{"compound": "S-doped Ru (11-23) GB (model 2, interstitial site 1)", "method": "PET-MAD (a learned potential)", "segregation energy per defect [eV]": -2.25, "GB expansion eGB [Å]": 0.570}
{"compound": "Σ7 twist (111) grain boundary in Cu with C in hole 1 and C in hole 2", "method": "PET-MAD (a learned potential)", "segregation energy per defect [eV]": -0.111, "grain boundary energy (GBE) [J/m2]": 0.278, "GB expansion eGB [Å]": 0.383}